PBE0-D3(BJ) on r2SCAN+rVV10 geometries predicts that one NO molecule in non-crystalline SiO$_{2}$ with 1 mol of OH per 6 mol of Si (simulation cell Si$_{36}$O$_{75}$H$_{6}$) (remark: not checked against measurements; the glass is a bond-switching model; the search can miss sites where the gas takes an electron or reacts) has a ΔE$_{sol}$ (free gas → lowest-energy site, negative if exothermic, median over 5 cells) of -0.29 eV.

rev-vdW-DF2 on r2SCAN+rVV10 geometries predicts that one N2 molecule in amorphous phase of Nb$_{2}$O$_{5}$ (remark: not checked against measurements; a learned potential made the glass; in some cells the energy may include a settling of the glass) has a ΔE$_{sol}$ (free gas → lowest-energy site, negative if exothermic, median over 5 cells) of -0.16 eV.

r2SCAN on r2SCAN+rVV10 geometries predicts that one HF molecule in amorphous phase of GeS$_{2}$ (remark: not checked against measurements; a learned potential made the glass) has a ΔE$_{sol}$ (free gas → lowest-energy site, negative if exothermic, median over 5 cells) of -0.36 eV.

PBE0-D3(BJ) on r2SCAN+rVV10 geometries predicts that one triplet O2 molecule in amorphous phase of CaMgSi$_{2}$O$_{6}$ (remark: not checked against measurements; a learned potential made the glass; the search can miss sites where the gas takes an electron or reacts) has a ΔE$_{sol}$ (free gas → lowest-energy site, negative if exothermic, median over 5 cells) of 0.49 eV.

r2SCAN+rVV10 predicts that one CO2 molecule in amorphous phase of As$_{2}$Se$_{3}$ (remark: not checked against measurements; a learned potential made the glass) has a ΔE$_{sol}$ (free gas → lowest-energy site, negative if exothermic, median over 5 cells) of -0.29 eV and a ZPE-corrected solution energy at the most stable site (relative to the free gas, negative if bound, median of 5 cells) of -0.27 eV.